Calculated properties

When an Ag_Ru center in Mo₃Ru in No. 223 (1 in 8) is calculated with HSE06 hybrid DFT, the mean density of states in a window of roughly ±0.4 eV centred on EF is 0.831 states/eV per atom.
We ran r2SCAN+rVV10 on a Bi_Ge center in orthorhombic GeS (1 in 16) and found that its a-axis lattice constant is 10.85 Å, its cell parameter along the b axis is 3.622 Å, its unit-cell parameter c is 4.330 Å, its doped-site bond distance d_avg, averaged over the 3 nearest neighbours is 2.721 Å and its relative change in mean atomic volume is 0.327 %.
When a neutral Sr vacancy in SrNiGe3 in I4mm (25-atom cell, from the pure elements) is calculated with GGA-PBEsol, the ΔEf is 3.23 eV.
When Mn₂FeCo in No. 25 is calculated with GGA-PBEsol, the mean density of states in a window of roughly ±0.4 eV centred on EF is 1.194 states/eV per atom.
We ran GGA-PBEsol on the (110) surface of NaO3Cl in P213 (9.3 Å film) and found that its E_vac − E_VBM is 6.57 eV.
When Mg₂PdAu₆ (010) in No. 12 (5.9 Å film) is calculated with HSE06 hybrid DFT, the workfunction is 4.47 eV.
We ran DFT-LDA on a Ga_Si center (6-fold site) in Sc₂ZrNi₄Si₄ in No. 71 (1 in 16) and found that its mean density of states in a window of roughly ±0.4 eV centred on EF is 0.552 states/eV per atom.
We ran GGA-PBEsol on SrCaGe (110) in No. 216 (7.8 Å film) (remark: doubtful) and found that its workfunction is 3.23 eV.